Compound  Symmetry  Case  Theory  Remark  Result
KLaO$_{6}$Sn$_{2}$  Imm2  at the lattice parameters of KLaTi$_{2}$O$_{6}$  TPSS  -  computed direct band gap 3.510 eV
gamma-CuTi-type AgTi  -  uniaxial [110] strain of +0.8%  r²SCAN  without LO-TO splitting  maximum zone-center phonon frequency (no LO-TO splitting) 301 cm-1
Ga6P5As  P-4m2  -  r²SCAN  -  computed bandgap energy 1.75 eV
Br$_{12}$CsPb$_{4}$Rb$_{3}$  Pm  -  r²SCAN  -  mass density 4.929 g/cm³; average distance from each atom to its closest neighbor 3.096 Å; lattice parameter a 9.639 Å; lattice parameter b 4.591 Å; c lattice constant 16.57 Å; lattice angle β of the conventional cell 90.14 deg
Hg2Br3I  Cm  at 1 GPa  LDA  doubtful: it relaxed to a cell whose proportions differ from the given one's by over 8%; without LO-TO splitting  maximum zone-center phonon frequency (no LO-TO splitting) 151 cm-1
As$_{2}$Ca$_{3}$  P$\bar{3}$m1  -  HSE06  -  computed direct band gap 1.887 eV
AlAs$_{7}$Ga$_{6}$  I$\bar{4}$m2  -  r²SCAN  without LO-TO splitting  maximum zone-center phonon frequency (no LO-TO splitting) 388 cm-1
AlIn$_{3}$P$_{2}$Sb$_{2}$  Cm  -  r²SCAN  -  average volume per atom 28.5 A^3/atom
CdMgPd$_{3}$Si  R3m  uniaxial [1$\bar{1}$00] strain of -1.6%  HSE06  -  density of electronic states g(E) within roughly 0.2 eV on either side of the Fermi level 0.141 states/eV per atom; total energy per atom referenced to zero strain 1.954 meV atom⁻¹; uniaxial tensile stress (negative in compression) -2.453 GPa
Mn2N  P63/mmc  -  vdW-DF-cx  -  computed bandgap energy 0.00 eV
Nb11Os  Immm  at 6 GPa  PBEsol  -  average volume per atom 16.6 A^3/atom
Ga$_{2}$NbTa$_{2}$  P4/mbm  -  PBEsol  -  mass density 12.13 g/cm³; average distance from each atom to its closest neighbor 2.552 Å; lattice parameter a 6.840 Å; c lattice constant 3.478 Å; average distance from the Ga site to its 9 nearest neighbors 2.654 Å